DFT results

HSE06 ΔSCF on r2SCAN+rVV10 geometries gives an F atom (bonded to Cl; accepting an H bond from N; one of 3 alike) of intact adsorbed ClF3 on Si(100)-(2×1), with one NH2 and one H on each dimer, and every NH2 on the same side of the row (coverage 0.85 per nm²) (remark: not checked against measurements; at best metastable, as a reacted form is lower; less sure, as electrons probably drifted into a level that the hole pulls down) a F 1s BE shift from the 3-atom average of F bonded to Cl in gas-phase ClF3 of -5.00 eV.
PBEsol ΔSCF on r2SCAN+rVV10 geometries gives an F atom (bonded to C; one of 2 alike) of intact adsorbed CF2 on amorphous Al2O3 surface at a coverage of 7.2 F atoms per nm² (surface coverage 0.90 nm⁻²) (remark: not checked against measurements; one small patch, and a learned potential made the glass; the surface is metastable, as it has a lower form; at best metastable, as a reacted form is lower; less sure, as electrons probably drifted into a level that the hole pulls down) a F 1s core-level shift (CLS) from the line of F bound to C in gas-phase CF2 of 0.31 eV.
HSE06 ΔSCF on r2SCAN geometries gives the V_{F}-La_{Ca} complex in CaF2 in Fm-3m (charge 0, atom: F with 3 Ca at 2.39 Å and 1 La at 2.42 Å, 2.4 Å from the defect) (remark: such values missed their lab check, which had only other elements) a F 1s core-level binding energy shift from the defect-free crystal of 0.27 eV.
r2SCAN ΔSCF on r2SCAN+rVV10 geometries gives an F atom (bonded to C; one of 2 alike) of intact adsorbed CHF3 on ZrO2(-111) (monoclinic, clean surface) (surface coverage 0.75 nm⁻²) (remark: not checked against measurements) a F 1s core-level shift (CLS) from the line of F bound to C in gas-phase CHF3 of -0.46 eV, an initial-state contribution to the F 1s core-level shift relative to F bonded to C in gas-phase CHF3 of 0.72 eV and a final-state contribution to the F 1s core-level shift relative to F bonded to C in gas-phase CHF3 of -1.18 eV.
r2SCAN ΔSCF on r2SCAN+rVV10 geometries gives an F atom (bonded to C, and to Ta of the surface) of intact adsorbed hexafluorobutadiene on clean cubic TaN(100) in a distorted geometry (surface coverage 0.65 nm⁻²) (remark: not checked against measurements; the thin slab distorts; the surface is metastable, as it has a lower form; the slab is probably too thin, so it may be 0.4 eV off; at best metastable, as a reacted form is lower) a F 1s XPS chemical shift from F in the 1.31 Å F–C bond of gas-phase C4F6 (work function of the adsorbate-free surface added) of -4.93 eV, an initial-state part of the F 1s shift (relative to F bonded to C in gaseous C4F6, 1.31 Å from its heavy neighbour, after adding the adsorbate-free surface's work function) of -1.76 eV and a final-state (screening) part of the F 1s shift (relative to F bonded to C in gaseous C4F6, 1.31 Å from its heavy neighbour, after adding the adsorbate-free surface's work function) of -3.17 eV.
r2SCAN ΔSCF on r2SCAN+rVV10 geometries gives an F atom (in C4F5; bonded to C, and to Hf of the surface) of reacted hexafluorobutadiene (split into C4F5 (on Hf and O) and F (on Hf)) on bare monoclinic HfO2(-111) (coverage 0.76 per nm²) (remark: not checked against measurements; other products may be lower) a ΔEB(F 1s) relative to gas-phase C4F6, F bonded to C at 1.35 Å of -0.76 eV, an initial-state part of the F 1s shift (relative to F bonded to C in gaseous C4F6, F-C 1.35 Å) of 0.98 eV and a final-state (screening) part of the F 1s shift (relative to F bonded to C in gaseous C4F6, F-C 1.35 Å) of -1.74 eV.
PBEsol ΔSCF on r2SCAN+rVV10 geometries predicts that an F atom (in F5Mo; bonded to Mo; accepting an H bond from O; one of 4 alike) of reacted MoF6 (split into F5MoO (with O from the slab, on In) and F (on In)) on hydroxylated bixbyite In2O3(111), with 3.4 bridging OH per nm² (coverage 0.56 per nm²) (remark: not checked against measurements; other products may be lower; less sure, as electrons probably drifted into a level that the hole pulls down) has a F 1s core-level shift (CLS) from the line of F bound to Mo in gas-phase MoF6 of -3.19 eV.
r2SCAN ΔSCF on r2SCAN+rVV10 geometries gives an F atom (bonded to 3 Ti of the surface; one of 2 alike) of reacted hexafluoroacetylacetone (enol) (split into C5HF4O2 (on Ti), 2 × F (on Ti) and H (on Ti)) on clean (0001) surface of titanium (surface coverage 0.84 nm⁻²) (remark: not checked against measurements; other products may be lower) a core-level F 1s binding-energy shift (relative to F bonded to C in gaseous Hhfac, a mean over 6 such atoms, after adding the adsorbate-free surface's work function) of -4.07 eV, an initial-state part of the F 1s shift (relative to F bonded to C in gaseous Hhfac, a mean over 6 such atoms, after adding the adsorbate-free surface's work function) of -0.35 eV and a final-state (screening) part of the F 1s shift (relative to F bonded to C in gaseous Hhfac, a mean over 6 such atoms, after adding the adsorbate-free surface's work function) of -3.72 eV.